Compound & System & Method & Remark & Result \\
\hline
gaseous GeCl3I & name: trichloroiodogermane & r²SCAN-D4//ωB97X-D3(BJ) & this method's mean absolute error is over its lab check's limit & IE_v 10.03 eV \\
gaseous InMe2(GeH3) & name: (germyl)dimethylindium & B2GP-PLYP-D3(BJ)//ωB97X-D3(BJ) & not checked against measurements & IE_v 8.71 eV; first adiabatic ionization energy 7.82 eV; vertical electron affinity (VEA) 0.08 eV; adiabatic electron affinity 0.67 eV; E(neutral) − E(anion) at the anion's equilibrium geometry 1.42 eV \\
gaseous WO(NH2) & name: amidooxotungsten & ωB97M-V//ωB97X-D3(BJ) & not checked against measurements & IE_v 8.27 eV; vertical electron affinity (VEA) 1.28 eV \\
gaseous BMe2(NEt2) & name: (diethylamino)dimethylborane & PBE0-D3(BJ)//ωB97X-D3(BJ) & - & IE_v 8.54 eV \\
gaseous MoO2EtCl & name: chloro(ethyl)dioxomolybdenum & CCSD(T)//ωB97X-D3(BJ) & not checked against measurements & IE_v 10.62 eV; first adiabatic ionization energy 9.94 eV; vertical electron affinity (VEA) 1.35 eV; adiabatic electron affinity 2.09 eV; E(neutral) − E(anion) at the anion's equilibrium geometry 2.44 eV \\
gaseous OsOF & name: fluorooxoosmium & r²SCAN-D4//ωB97X-D3(BJ) & not checked against measurements & IE_v 9.25 eV; vertical electron affinity (VEA) 2.75 eV; adiabatic electron affinity 2.80 eV; E(neutral) − E(anion) at the anion's equilibrium geometry 2.84 eV \\
gaseous Ti(NH2)2 & name: diamidotitanium & CCSD(T)//ωB97X-D3(BJ) & not checked against measurements & IE_v 6.50 eV; first adiabatic ionization energy 6.39 eV \\
gaseous SeH(OEt) & name: ethoxohydridoselenium & r²SCAN-D4//ωB97X-D3(BJ) & not checked against measurements & IE_v 8.96 eV; adiabatic electron affinity 0.86 eV; E(neutral) − E(anion) at the anion's equilibrium geometry 2.21 eV \\
gaseous As(vinyl) & name: vinylarsenic & r²SCAN-D4//ωB97X-D3(BJ) & not checked against measurements & IE_v 8.44 eV; first adiabatic ionization energy 8.39 eV; vertical electron affinity (VEA) 0.99 eV; adiabatic electron affinity 1.08 eV; E(neutral) − E(anion) at the anion's equilibrium geometry 1.08 eV \\
gaseous GaMe(hfac) & name: (hexafluoroacetylacetonato)(methyl)gallium & PBE0-D3(BJ)//ωB97X-D3(BJ) & not checked against measurements & IE_v 7.21 eV; first adiabatic ionization energy 6.74 eV; vertical electron affinity (VEA) 0.66 eV \\
gaseous Mo(C4H6)(CO) & name: (butadiene)(carbonyl)molybdenum & B2GP-PLYP-D3(BJ)//ωB97X-D3(BJ) & not checked against measurements & IE_v 6.99 eV; vertical electron affinity (VEA) 0.77 eV \\
gaseous InBr3(SMe2) & name: tribromo(dimethyl sulfide)indium & r²SCAN-D4//ωB97X-D3(BJ) & not checked against measurements & IE_v 9.26 eV; vertical electron affinity (VEA) 0.45 eV; adiabatic electron affinity 1.73 eV; E(neutral) − E(anion) at the anion's equilibrium geometry 2.67 eV \\
gaseous ZrF4(thf) & name: tetrafluoro(tetrahydrofuran)zirconium & r²SCAN-D4//ωB97X-D3(BJ) & not checked against measurements & IE_v 10.58 eV; adiabatic ionization energy (AIE) with the cation as a loose complex of fragments 9.61 eV \\
gaseous Al2Cl6 & name: aluminium trichloride dimer & ωB97M-V//ωB97X-D3(BJ) & - & IE_v 11.82 eV; first adiabatic ionization energy 10.92 eV \\
gaseous YCl2 & name: yttrium dichloride & r²SCAN-D4//ωB97X-D3(BJ) & not checked against measurements & IE_v 6.64 eV; first adiabatic ionization energy 6.52 eV; vertical electron affinity (VEA) 1.14 eV; adiabatic electron affinity 1.19 eV; E(neutral) − E(anion) at the anion's equilibrium geometry 1.39 eV \\
gaseous AlH(NHMe) & name: hydrido(methylamido)aluminium & B2GP-PLYP-D3(BJ)//ωB97X-D3(BJ) & not checked against measurements & IE_v 7.58 eV; first adiabatic ionization energy 6.70 eV; vertical electron affinity (VEA) 0.54 eV; adiabatic electron affinity 0.89 eV; E(neutral) − E(anion) at the anion's equilibrium geometry 1.18 eV \\
gaseous AlH(OiPr) & name: hydrido(isopropoxo)aluminium & CCSD(T)//ωB97X-D3(BJ) & not checked against measurements & IE_v 7.58 eV; first adiabatic ionization energy 6.66 eV; vertical electron affinity (VEA) 0.87 eV; adiabatic electron affinity 1.24 eV; E(neutral) − E(anion) at the anion's equilibrium geometry 1.57 eV \\
gaseous HNCO & name: isocyanic acid & B2GP-PLYP-D3(BJ)//ωB97X-D3(BJ) & - & IE_v 11.80 eV; first adiabatic ionization energy 11.58 eV \\
gaseous LaEtCl2 & name: dichloro(ethyl)lanthanum & CCSD(T)//ωB97X-D3(BJ) & not checked against measurements & IE_v 8.63 eV; first adiabatic ionization energy 7.64 eV; vertical electron affinity (VEA) 0.85 eV; adiabatic electron affinity 1.05 eV; E(neutral) − E(anion) at the anion's equilibrium geometry 1.24 eV \\
gaseous SiMe(OEt) & name: ethoxo(methyl)silicon & B2GP-PLYP-D3(BJ)//ωB97X-D3(BJ) & not checked against measurements & IE_v 8.20 eV; first adiabatic ionization energy 7.70 eV \\
gaseous GaCl(OH)2 & name: chlorodihydroxogallium & PBE0-D3(BJ)//ωB97X-D3(BJ) & not checked against measurements & IE_v 11.42 eV; first adiabatic ionization energy 10.93 eV; adiabatic electron affinity 1.08 eV; E(neutral) − E(anion) at the anion's equilibrium geometry 2.51 eV \\
gaseous POI2 & name: diiodooxophosphorus & B2GP-PLYP-D3(BJ)//ωB97X-D3(BJ) & not checked against measurements & IE_v 8.84 eV; first adiabatic ionization energy 8.16 eV; vertical electron affinity (VEA) 2.89 eV; adiabatic electron affinity 3.73 eV; E(neutral) − E(anion) at the anion's equilibrium geometry 4.00 eV \\
gaseous CrO2Br2 & name: dibromodioxochromium & B2GP-PLYP-D3(BJ)//ωB97X-D3(BJ) & not checked against measurements; the double hybrid and the other functionals disagree; spin-contaminated & IE_v 11.65 eV; adiabatic ionization potential with rearrangement of the cation 13.35 eV; vertical electron affinity (VEA) 1.54 eV; adiabatic electron affinity 1.23 eV; E(neutral) − E(anion) at the anion's equilibrium geometry 1.25 eV \\
gaseous CoOCl2 & name: dichlorooxocobalt & B2GP-PLYP-D3(BJ)//ωB97X-D3(BJ) & not checked against measurements; spin-contaminated & IE_v 11.67 eV \\